First-principles data

DFT-r2SCAN run on Co₂Ir (space group Immm, orthorhombic) finished: single-crystal elastic constant C11 = 386 GPa, single-crystal elastic constant C12 = 164 GPa, single-crystal elastic constant C13 = 106 GPa, single-crystal elastic constant C22 = 282 GPa, single-crystal elastic constant C23 = 215 GPa, single-crystal elastic constant C33 = 420 GPa